First-principles data

Crystal; Space group; Case; Theory; Result
Cu2ScAlO4; C2/m; -; SevenNet-0+D3(BJ) (machine-learned potential); bulk modulus B_0 143 GPa
SbGaSe2Te; -; two-dimensional (2D) nanosheet; GGA-PBEsol; "lattice parameter a 3.910 Å; avg. NN distance r_NN 2.747 Å; distance between the outermost atomic planes 6.566 Å; shortest bond length from Sb to its first coordination sphere 2.911 Å; largest Sb–ligand distance in the first coordination shell 2.925 Å"
AlVN2H; P-6m2; -; PET-OMat-S (machine-learned potential); V/N 9.0 Å³ per atom
monoclinic Ga2PAs; Cm, #8; biaxial ε_∥ = +3.6%, (010) plane; MACE-MPA-0 (machine-learned potential); "E(ε) − E(0) 20.44 meV atom⁻¹; average in-plane normal stress (+ tensile, − compressive) 3.869 GPa"